Calculated properties

[WC] ordered W0.5Mo0.5Al5 in #149, Zn incorporated on the Al sublattice (Zn_Al) (site 4 of 5), 1 of 40 replaced: mean density of states in a window of roughly ±0.4 eV centred on EF = 0.194 states/eV per atom
[DFT-PBEsol] ordered Hf0.5Zr0.5N in #123: mean density of states in a window of roughly ±0.4 eV centred on EF = 0.309 states/eV per atom, shear modulus (VRH average) = 168.3 GPa, polycrystalline Young's modulus (Hill) = 420.8 GPa, excess enthalpy over a mechanical mixture of Fm-3m ZrN and Fm-3m HfN = 2.866 meV/atom, ν (Hill average) = 0.250, aggregate compressional wave velocity VP = 6.875 km s⁻¹
[DFT-r2SCAN] hcp Co in P63/mmc, Fe substituting for Co, 1 in 36: mean density of states in a window of roughly ±0.4 eV centred on EF = 0.804 states/eV per atom, spin polarization near the Fermi level = -67.07 %, total magnetic moment per cell = 61.67 μ_B, maximum site-projected spin moment = 2.815 μ_B
[LAK] TaWO4 in #65, neutral O monovacancy (V_O) (next to 1 Ta and 2 W), periodic cell with 24 atoms: mean density of states in a window of roughly ±0.4 eV centred on EF = 0.246 states/eV per atom
[DFT-PBE] Pt3Te5Se in R3, neutral Te vacancy (site 2 of 3), 36-atom cell: mean density of states in a window of roughly ±0.4 eV centred on EF = 0.406 states/eV per atom
[DFT-PBEsol] Cu2TlTe2 in #139, Mn incorporated on the Cu sublattice (Mn_Cu), 1 of 10 replaced: mean density of states in a window of roughly ±0.4 eV centred on EF = 0.352 states/eV per atom, spin polarization near the Fermi level = 4.41 %, total magnetic moment per cell = 3.511 μ_B, maximum site-projected spin moment = 3.454 μ_B
[DFT-r2SCAN] delta-Pd2Al3, neutral Al monovacancy (V_Al) (11-fold site), periodic cell with 30 atoms: mean density of states in a window of roughly ±0.4 eV centred on EF = 0.277 states/eV per atom
[DFT-PBEsol] ZrMoIr2Si2 in Pmn21: mean density of states in a window of roughly ±0.4 eV centred on EF = 0.563 states/eV per atom
[DFT-r2SCAN] Ga2NAs in #156, O incorporated on the N sublattice (O_N) (site 2 of 3), with 16.7% oxygen: mean density of states in a window of roughly ±0.4 eV centred on EF = 0.115 states/eV per atom
[DFT-PBEsol] TiHfCN in #166, neutral N antisite on the C site (N_C), periodic cell with 32 atoms: mean density of states in a window of roughly ±0.4 eV centred on EF = 0.314 states/eV per atom
[WC] BaIn4Si3 in #123, Ge incorporated on the Si sublattice (Ge_Si) (8-fold site), with 16.7% germanium: mean density of states in a window of roughly ±0.4 eV centred on EF = 0.490 states/eV per atom
[DFT (LDA)] TiSnTe4 in #156, Sb incorporated on the Ti sublattice (Sb_Ti), 1 of 4 replaced: mean density of states in a window of roughly ±0.4 eV centred on EF = 0.551 states/eV per atom
[DFT-PBE] Nb4CoP in #124, neutral Nb monovacancy (V_Nb), periodic cell with 24 atoms: mean density of states in a window of roughly ±0.4 eV centred on EF = 0.933 states/eV per atom
[r2SCAN+SOC] TiTaSi4 in #5: mean density of states in a window of roughly ±0.4 eV centred on EF = 0.377 states/eV per atom
[DFT-PBEsol] Sr2TiNbO6 in #87: mean density of states in a window of roughly ±0.4 eV centred on EF = 0.209 states/eV per atom
[DFT-r2SCAN] Ta5NbN6 in #6, neutral N monovacancy (V_N) (site 6 of 6), periodic cell with 24 atoms: mean density of states in a window of roughly ±0.4 eV centred on EF = 0.213 states/eV per atom
[DFT-r2SCAN] GaAlNAs in #156, neutral Al antisite on the Ga site (Al_Ga) (4-fold site), periodic cell with 32 atoms: mean density of states in a window of roughly ±0.4 eV centred on EF = 0.074 states/eV per atom
[DFT-PBEsol] VNbO4 in #113, neutral vanadium monovacancy (v_V), periodic cell with 24 atoms: mean density of states in a window of roughly ±0.4 eV centred on EF = 0.273 states/eV per atom, spin polarization near the Fermi level = 78.28 %, total magnetic moment per cell = 2.999 μ_B, maximum site-projected spin moment = 1.213 μ_B
[GFN1-xTB (tight binding)] simple cubic Ge in #221, substitutional Si dopant (Si_Ge), 1 of 32 replaced: mean density of states in a window of roughly ±0.4 eV centred on EF = 0.489 states/eV per atom
[DFT-PBEsol] Si2CGe in #156, N incorporated on the C sublattice (N_C), 1 of 9 replaced: mean density of states in a window of roughly ±0.4 eV centred on EF = 0.226 states/eV per atom
[DFT (LDA)] MoReS4, freestanding sheet: mean density of states in a window of roughly ±0.4 eV centred on EF = 0.410 states/eV per atom
[DFT-r2SCAN] Ti3CN2 in #164: mean density of states in a window of roughly ±0.4 eV centred on EF = 0.345 states/eV per atom
[DFT-PBEsol] CsTiCl3 in Pm-3m (remark: not the ground state): mean density of states in a window of roughly ±0.4 eV centred on EF = 0.566 states/eV per atom, spin polarization near the Fermi level = 95.28 %, maximum site-projected spin moment = 1.360 μ_B
[TPSS] hcp Re: mean density of states in a window of roughly ±0.4 eV centred on EF = 0.853 states/eV per atom